Crystal, Case, Theory, Remark, Ga 2p core-level shift (CLS) from the mean Ga binding energy in the pristine film [eV]
amorphous InGaZnO4 (cooled at 3 K/ps), "Ga atom (with a share of the trapped electrons; neighbours O at 1.88, 1.93 and 1.94 Å; nearest metal Zn at 2.40 Å; 1.53 Å from the defect) at an O vacancy holding one H (charge -1; as H on metal; the missing O was bonded to 2 In and 1 Zn; nearest metals Zn at 1.4 Å, Ga at 1.5 Å, In at 2.4 Å, Zn at 2.9 Å and Zn at 3.5 Å)", LAK ΔSCF on r²SCAN geometries, "not checked against measurements; a learned potential made the glass; metals trap two of the electrons, and in HSE06 such forms are almost never as stable as charge +1; without the cell's charged background, about 0.2 eV higher per unit of positive charge", -0.37